Calculated properties

- Li2Sb in Fm-3m: DFT (r2SCAN) calculated density 3.29 g/cm3, energy relative to the most stable decomposition products 214 meV per atom, cohesive energy 2.35 eV atom⁻¹, DOS(EF) 0.69 per eV per atom; vs observed: Li2Sb (Mg2Ga type, P-62c): density = 3.79 g/cm³ (directly measured density)
- magnesium cadmium molybdenum oxide MgCd2MoO6 in R3, rhombohedral: DFT (r2SCAN) calculated density 6.32 g/cm3, energy relative to the most stable decomposition products 57 meV per atom, cohesive energy 4.60 eV atom⁻¹